Q: What does r2SCAN give for beta-zirconium oxide phosphate?
A: The mean on-site force constant Φ$_{ii}$ of Zr is 382 N/m, the mean on-site force constant Φ$_{ii}$ of P is 1023 N/m and the mean on-site force constant Φ$_{ii}$ of O is 342 N/m.

Q: What does r²SCAN with spin–orbit coupling give for negative charge carriers (e⁻) in Sn$_3$As$_2$S$_6$ (P-3, trigonal) (remark: The undoped crystal's own electrons and holes change the coefficient by 10 μV/K or more up to 10¹⁹ per cm³ at 600 K and up to 10¹⁹ at 900 K, and the second set's often at heavier doping and lower temperature too. Those values, of which some even have their sign reversed, hang on the gap, and on giving electrons and holes the same relaxation time. r2SCAN usually makes a gap too narrow. HSE06 gives these bands a gap of 0.76 eV)?
A: The (S²σ/τ)_max at T = 300 K is 36 ×10¹⁰ W/(m K² s), the (S²σ/τ)_max at T = 600 K is 72 ×10¹⁰ W/(m K² s) and the (S²σ/τ)_max at T = 900 K is 97 ×10¹⁰ W/(m K² s).

Task: estimate the r2SCAN result for LuAgSe2 (P212121) (at 300 K).
Answer: frequency at 50% cumulative lattice thermal conductivity 20 1/cm and frequency at 90% cumulative lattice thermal conductivity 76 1/cm

Q: What does PBEsol with spin–orbit coupling give for TiHf$_2$N (Immm, orthorhombic)?
A: The free-carrier plasma frequency is 3.7 eV, the ⟨v_F²⟩^(1/2) is 0.38 ×10⁶ m/s, the N(E$_F$) for both spins is 0.55 per eV per atom, the electron–phonon mass-enhancement parameter λ is 0.34, the electron–phonon transport coupling constant λ$_{tr}$ is 0.36 and the phonon energy ħω where cumulative λ$_{tr}$(ω) reaches λ$_{tr}$/2 is 17 meV.